{"compound": "free-standing (101) slab of polar orthorhombic (Pca21) Hf0.5Zr0.5O2 with 8 cation layers", "system": "polarization along the c axis, alternating Hf/Zr layers, per 37 Å² surface cell: 4 adsorbed H2O per side, 1 H⁺ moved from the positive to the negative side", "method": "r2SCAN on r2SCAN+rVV10 geometries", "remark": "not checked against measurements; some molecules are loosely bound and turn easily; sensitive to the arrangement of H", "vacuum level at the polarization's positive face minus that at its negative face [eV]": 1.33}
{"compound": "free-standing (111) slab of polar orthorhombic (Pca21) ZrO2 with 5 cation layers", "system": "polar axis ∥ c, double-sided H2O adsorption at 2 per 46 Å² per face", "method": "r2SCAN+rVV10", "remark": "not checked against measurements; it may have no barrier to the lower form; sensitive to the arrangement of H; only metastable", "vacuum level at the polarization's positive face minus that at its negative face [eV]": -1.28, "change in ionisation energy from the bare film (from the bulk band edge, mean of both faces) [eV]": -0.28}
{"compound": "unsupported (011) thin film of polar orthorhombic HfO2 (space group Pmn21) with a thickness of 5 metal-atom layers", "system": "indexed on a 3.4 × 5.1 × 3.8 Å cell, 1×2 cell, with 1 × (O²⁻ added on the positive face and O²⁻ taken off on the negative face) per 87 Å² cell", "method": "r2SCAN on r2SCAN+rVV10 geometries", "remark": "not checked against measurements; it may have no barrier to the lower form; only metastable", "vacuum level at the polarization's positive face minus that at its negative face [eV]": -0.54}
{"compound": "unsupported (0001) nanosheet of 6 cation layers taken from the wurtzite polymorph of AlN (P6_3mc)", "system": "2 by 2 cell, the positive face taking up 4 F⁻ and the negative face the same number of H⁺ for every 33 Å²", "method": "r2SCAN+rVV10", "remark": "not checked against measurements; unsure, as the film's gap is nearly or fully closed in r2SCAN+rVV10; sensitive to the arrangement of H", "vacuum level at the polarization's positive face minus that at its negative face [eV]": 5.15}